According to r²SCAN+rVV10, ZnO (wurtzite), Na content 8.33% and Sc content 8.33% of cation sites (zero stress, single Zn40Na4Sc4O48 SQS, monodomain state) (remark: this method missed its lab check) has a piezoelectric strain constant d33 of 21.1 pm/V, a piezoelectric strain constant d31 of -9.2 pm/V, a piezoelectric strain constant d15 of -12.9 pm/V and a substrate-clamped piezoelectric response d33,f along c of 9.16 pm/V.
At the PBEsol on HSE06 geometries level, Ba on Hf's site next to S on O's site in monoclinic HfO2 in P21/c (charge -1, spin 1/2, on the O site with 3 Hf at a mean 2.08 Å, about C1 symmetry, nucleus: Ba with 6 O at 2.36 to 2.61 Å and 1 S at 2.97 Å, part of the defect, 2.97 Å from the atom with the most spin) (remark: this charge is never the stable one; the isotropic part lacks core polarization) shows an isotropic ¹³⁷Ba hyperfine coupling a of 41.6 MHz and an anisotropic ¹³⁷Ba hyperfine parameter b (A∥ = a + 2b) of 19.8 MHz.
According to r²SCAN on HSE06 geometries, Si incorporated on the As sublattice neighboring an As-site vacancy in GaAs (charge +1, spin 1/2, about Cs symmetry, nucleus: Ga with 3 As at 2.45 to 2.46 Å, with the most spin) (remark: this charge is never the stable one; the isotropic part lacks core polarization; in a test radical the isotropic part was over 25% off the all-electron value) has a ⁶⁹Ga isotropic hyperfine coupling of 746 MHz and a dipolar hyperfine coupling T(⁶⁹Ga) (A∥ = A_iso + 2T) of 71.2 MHz.
According to HISS, Pt on Si's site near the interface of HfO2/SiO2 on Si0.75Ge0.25(001) strained to Si (3.1 Å into the Si0.75Ge0.25 from interface 1, the upper (001) face of Si0.75Ge0.25 against SiO2) (remark: one site in one model; one charge is only metastable) has a thermodynamic charge transition level ε(-1/-2) referenced to the Si0.75Ge0.25 valence band maximum of 1.18 eV.
According to HSE06 hybrid DFT, V_O with 2 added H near the a-ZrO2/a-SiO2 interface (in the amorphous ZrO2, 0.3 Å away from interface 1) (remark: one site in one model; a metastable level; this method missed its lab check) has an E_t − E_v (+1/0), a-ZrO2 of 1.92 eV.
According to r²SCAN+rVV10 on rev-vdW-DF2 geometries, an ordered monolayer of the alcohol C4H10O (R-OH → RO* + ½ H2, R = butyl) on bare Ag(111) surface (remark: not checked against measurements; a small difference, which magnifies errors) has a reaction energy per additional molecule as coverage goes from 3.97 to 4.63 nm⁻² (negative if favourable) of -0.2 eV and a reaction energy per additional molecule as coverage goes from 4.63 to 5.56 nm⁻² (negative if favourable) of 0.0 eV.
At the r2SCAN meta-GGA level, interstitial C near the interface of SiO2 on 4H-SiC(11-20) (1.3 Å into the amorphous SiO2 from interface 2, bonded to 1 C + 1 H + 1 O + 1 Si at charge +2, bonded to 1 O + 2 Si at charge -2) (remark: one site in one model; one charge is only metastable; includes a wider rearrangement of the stack; the same calculation in HSE06 missed its lab check) shows a position of the -1/-2 charge transition level relative to the valence-band maximum of 4H-SiC of 3.34 eV.
At the PBEsol on HSE06 geometries level, Zr incorporated on the Ga sublattice in GaP (charge -1, spin 1, about Td symmetry, nucleus: P with 4 Ga at 2.35 to 2.36 Å, 5.98 Å from the atom with the most spin, mean of 12 alike) (remark: a mean over unlike nuclei or directions; the isotropic part lacks core polarization; in a test radical the isotropic part was over 25% off the all-electron value) shows an isotropic ³¹P hyperfine coupling constant of 7.35 MHz and a b(³¹P) (A∥ = a + 2b) of 0.75 MHz.
According to rev-vdW-DF2//r²SCAN+rVV10, the reaction O-H* + O-Ti(C5H5)(NMe2)2* → (O)2Ti(C5H5)(NMe2)* + HNMe2 (later ligand exchange; following O-H* + TiCp(NMe2)3 → O-Ti(C5H5)(NMe2)2* + HNMe2; the grafted Ti is bonded to one O of the surface) on amorphous SiO2 surface with 4.1 OH groups per square nanometer (periodic cell with a 1.45 nm² cross section) (remark: not checked against measurements; one patch of a glass that a learned potential made) has a reaction energy to the separated products of 0.12 eV, an energy of reaction to the separated products at the best site found of 0.02 eV, an energy of reaction to the adsorbed products, without desorption of -0.33 eV and an energy cost of releasing the product molecule from the surface into the gas phase of 0.45 eV.
At the r²SCAN on HSE06 geometries level, N incorporated on the O sublattice neighboring N incorporated on the O sublattice in MgO (charge +2, spin 1, about D2h symmetry, nucleus: N with 1 N at 1.30 Å and 4 Mg at 2.03 to 2.32 Å, part of the defect and with the most spin, mean of 2 alike) shows an e²Qq/h (¹⁴N) of 2.00 MHz and a spin-up minus spin-down electron count in the atom's Voronoi cell of 0.841 electrons.
According to LAK on r²SCAN geometries, an H atom (of a hydroxyl; nearest O at 0.973 and 2.21 Å; its O has Zn at 2.06 Å (which has 4 O), Zn at 2.15 Å (4 O), In at 2.25 Å (6 O)) at interstitial H (charge +1; as a hydroxyl; nearest metals Zn at 2.4 Å, Zn at 2.5 Å, In at 2.6 Å, Ga at 2.6 Å and Ga at 2.8 Å) in amorphous In-Ga-Zn oxide (In:Ga:Zn = 4:1:1) (remark: such values missed their lab check, which had only other elements; a learned potential made the glass) has a nuclear quadrupole coupling constant C_Q of ²H of 0.279 MHz and an asymmetry parameter of the nuclear quadrupole interaction of 0.02.
At the TASK on r²SCAN+rVV10 geometries level, a slab of Pca2_1 Hf0.5Zr0.5O2(001) in contact on both sides with the Si face of short-circuited CoSi2(001) electrodes (8 cation planes thick, ordered alloy, fluorite-type CoSi2 strained to fit the film, abrupt single-domain model, polarization counted from cubic fluorite, with 1/2 O added for each outermost cation at its top interface, polarized toward the top interface) (remark: the same calculation in HSE06 missed its lab check; the electrode is strained by up to 5.1%) shows a φ_Bn at the interface where P points from the electrode into the film of 1.80 eV, an n-type SBH (polarization into the interface) of 1.33 eV, a Φ_p (P pointing away from the interface) of 3.52 eV and a hole Schottky barrier height with polarization pointing toward the interface of 3.99 eV.
At the r2SCAN meta-GGA level, an O atom (bonded to 1 In and 3 Zn; 3.34 Å from the defect) at interstitial H (charge -1; as a hydroxyl; nearest metals In at 2.2 Å, Zn at 2.3 Å, Zn at 2.3 Å, Zn at 2.5 Å and Zn at 2.8 Å) in amorphous InZnO_x (In/Zn = 1/1) (remark: not checked against measurements; a learned potential made the glass; it may ionize in a larger cell; metals trap two of the electrons, and in HSE06 such forms are almost never as stable as charge +1; without the cell's charged background, about 0.2 eV higher per unit of positive charge; with the core hole its sign may differ) shows a ΔE_B(O 1s, initial state) with respect to the pristine-film O average of -0.03 eV and an initial-state O 1s core-level shift (CLS) from the same atom's binding energy in the pristine structure of -0.16 eV.
According to LAK on r²SCAN geometries, a Zn atom (bonded to 4 O; 3.26 Å from the defect) at interstitial H (charge -1; as a hydroxyl; nearest metals Ga at 2.4 Å, Zn at 2.4 Å, Zn at 2.8 Å, Zn at 3.0 Å and Zn at 3.1 Å) in amorphous GaZnO_x (Ga/Zn = 1/5) (remark: such values missed their lab check; a learned potential made the glass; metals trap two of the electrons, and in HSE06 such forms are almost never as stable as charge +1; includes a lasting rearrangement of the glass) has a ⁶⁷Zn NMR quadrupolar coupling parameter C_Q of 20.9 MHz.
At the r²SCAN+rVV10 level, the etch step F2(g) → F (on a further Ge) + F (on the site's own Ge), with none of the surface's bonds parted, though Si-Ge is stretched to 2.9 Å (the first reaction of F2 near the Ge-Si dimer bond of (*Ge)2(*SiF)GeF) on 2×1-reconstructed Si0.5Ge0.5(100) surface, one F per dimer atom (lateral cell area of 1.22 nm²) (remark: one random arrangement of the alloy) shows a zero-point energy change upon adsorption prior to reaction of 0.03 eV.
At the RPBE//rev-vdW-DF2 level, CH3CH2OH adsorbed on Rh(111) precovered with 9.9 F per nm² (1.01 nm² cell) (remark: the same calculation in rev-vdW-DF2 missed its lab check on clean surfaces) shows an adsorption energy (negative values indicate binding) of -0.78 eV and a shift in adsorption energy vs. the clean surface (positive if weaker) of -0.82 eV.